Ba3In3Ge2TaO14 [P321]
functional: HSE06
ΔH_f: -2.30 eV/atom

CuNO3 [R-3c]
functional: r2SCAN+U+rVV10
ΔH_f: -0.41 eV/atom

RbRh2Sb2 [I4/mmm]
functional: r2SCAN+rVV10
ΔH_f: -0.53 eV/atom

KNaBa2B12Se2 [C2221]
functional: r²SCAN
ΔH_f: -0.65 eV/atom

CuI [P-3m1]
functional: HSE06+D3
ΔH_f: -0.26 eV/atom
observed: CuI (marshite, F-43m): formation enthalpy -67.8 kJ/mol (298 K)

Cd(NH3)2F2 [C2/m]
functional: r2SCAN+D4
ΔH_f: -0.99 eV/atom

TiTa3Re4 [R-3m]
functional: r²SCAN
ΔH_f: -0.51 eV/atom

Li4ZrO4 [Cmcm]
functional: r²SCAN
ΔH_f: -2.59 eV/atom
observed: Li4ZrO4 (phase not stated): formation enthalpy -567 kcal/mol (single crystal, 298 K)

Fe3Al2Si4 [Cmcm]
functional: r²SCAN
ΔH_f: -0.25 eV/atom

ZnAlAsTe [P-421m]
functional: r²SCAN
ΔH_f: -0.55 eV/atom

Ba2AgHfAsO3 [P4/nmm]
functional: r²SCAN
ΔH_f: -2.49 eV/atom

Ca5La4Ge10 [Amm2]
functional: r²SCAN
ΔH_f: -0.80 eV/atom

CsCuHfSe3 [Cmcm]
functional: r²SCAN
ΔH_f: -1.31 eV/atom

CdZnGeSiN4 [I-4]
functional: r²SCAN
ΔH_f: -0.48 eV/atom

Ti13S14 [Pm]
functional: r²SCAN
ΔH_f: -1.62 eV/atom

IrPd2B [Pnma]
functional: r²SCAN
ΔH_f: -0.07 eV/atom

Lu2S3 [Fddd]
functional: r²SCAN
ΔH_f: -2.33 eV/atom

Nb6As7 [P-6m2]
functional: r²SCAN
ΔH_f: -0.68 eV/atom

CoSbTe2 [Immm]
functional: r2SCAN+rVV10
ΔH_f: -0.03 eV/atom

K2SbAsF10 [P1]
functional: r2SCAN+rVV10
ΔH_f: -2.70 eV/atom

Na2ZnP2O7 [P42/mnm]
functional: r²SCAN
ΔH_f: -2.33 eV/atom

SrMoO3 [C2/m]
functional: r2SCAN+U
ΔH_f: -2.63 eV/atom
observed: SrMoO3 (Pm-3m): formation enthalpy -306 kcal/mol (298 K)

Ba6WH6O6 [R-3]
functional: r2SCAN+rVV10
ΔH_f: -1.78 eV/atom

TlHf3Te2 [P4/mmm]
functional: r2SCAN+rVV10
ΔH_f: -0.53 eV/atom